Computed values

Ni(PF3)3 adsorbed on Ni/Si-terminated NiSi(111) / rev-vdW-DF2 / shortest Ni–Si bond length between adsorbate and surface: 2.39 angstrom / shortest bond between an Ni atom of the adsorbate and an Ni atom of the surface: 2.65 angstrom / maximum Ni–P bond distance in the adsorbate: 2.12 angstrom / maximum F–P bond distance in the adsorbate: 1.59 angstrom
m-HfO$_2$(-111) chlorinated to 9.2 Cl per nm², reaction Hf(py)2* + 4 Cl* → Hf vacancy + HfCl4(py)2(g) (py = pyridine) at a top Hf atom (originally bonded to 4 O and 3 Cl), lateral cell area of 1.31 nm² / HSE06-D3(BJ)//r2SCAN+rVV10 (remark: not checked against measurements; a state may be metastable; crowded by its periodic images; includes the strain of a crowded layer; may include a rearrangement of the surface) / desorption energy of the etching product: 2.25 eV
SiO2 on Si0.5Ge0.5(001) strained to Si, O atom (bonded to 2 Si at 1.61 to 1.62 Å with an angle of 136°; 5.4 Å into the amorphous SiO2 from the interface) in a stack / HSE06 ΔSCF (remark: atoms' shifts narrowly missed their lab check; one small model of the interface; the alloy is an ordered stand-in) / O 1s binding energy shift relative to the average inside the amorphous SiO$_2$: -0.03 eV
GeMgNi (space group Pnma, No. 62) / TASK (remark: not checked against measurements) / areal ballistic conductance for transport normal to the (111) plane: 0.592 ×10¹⁵ S/m² / direction-averaged specific Sharvin conductance: 0.530 ×10¹⁵ S/m²